First-principles data

- CoPtCu$_5$ (R3m), biaxial ε$_∥$ = +2.4%, (0001) plane: PBEsol+DMFT largest lasting magnetic moment of any d shell in the paramagnetic regime 1.334 μ_B, largest instantaneous d-electron local moment 1.786 μ_B, QP mass enhancement 3.396
- Rh$_4$AgCu (Amm2), with the lattice vectors of Co$_4$AgCu: PBEsol+DMFT largest lasting magnetic moment of any d shell in the paramagnetic regime 0.178 μ_B, largest instantaneous d-electron local moment 1.260 μ_B, QP mass enhancement 1.225
- Ti$_3$P (I$\bar{4}$): PBEsol+DMFT largest lasting magnetic moment of any d shell in the paramagnetic regime 0.121 μ_B, largest instantaneous d-electron local moment 1.653 μ_B, QP mass enhancement 1.178
- Ni$_5$Ge (C2/m), with the lattice vectors of Pd$_5$Ge: PBEsol+DMFT largest lasting magnetic moment of any d shell in the paramagnetic regime 0.541 μ_B, largest instantaneous d-electron local moment 1.045 μ_B, QP mass enhancement 2.809
- TiZn$_2$Al$_5$ (C2/m), +2% equibiaxial strain in (010), other strain components zero: PBEsol+DMFT largest lasting magnetic moment of any d shell in the paramagnetic regime 0.113 μ_B, largest instantaneous d-electron local moment 1.674 μ_B, QP mass enhancement 1.069
- InNi$_3$Sn$_3$ (Cm): PBEsol+DMFT largest lasting magnetic moment of any d shell in the paramagnetic regime 0.052 μ_B, largest instantaneous d-electron local moment 0.966 μ_B, QP mass enhancement 1.169
- TiVSTe$_3$ (P3m1): PBEsol+DMFT largest lasting magnetic moment of any d shell in the paramagnetic regime 1.581 μ_B, largest instantaneous d-electron local moment 2.289 μ_B, QP mass enhancement 2.636
- AlB2-type CrB2 (P6/mmm): PBEsol+DMFT largest lasting magnetic moment of any d shell in the paramagnetic regime 1.075 μ_B, largest instantaneous d-electron local moment 2.156 μ_B, QP mass enhancement 2.644
- SrRhBr$_6$ (R$\bar{3}$m): PBEsol+DMFT largest lasting magnetic moment of any d shell in the paramagnetic regime 0.653 μ_B, largest instantaneous d-electron local moment 1.371 μ_B
- Co2FeSi (Fm-3m): PBEsol+DMFT largest lasting magnetic moment of any d shell in the paramagnetic regime 2.518 μ_B, largest instantaneous d-electron local moment 2.723 μ_B
- HfTiVTe$_6$ (P3m1), biaxial ε$_∥$ = +1.6%, (0001) plane: PBEsol+DMFT largest lasting magnetic moment of any d shell in the paramagnetic regime 1.616 μ_B, largest instantaneous d-electron local moment 2.325 μ_B, QP mass enhancement 2.395
- SrCoRh4P2 (Immm): PBEsol+DMFT largest lasting magnetic moment of any d shell in the paramagnetic regime 0.455 μ_B, largest instantaneous d-electron local moment 1.466 μ_B, QP mass enhancement 1.368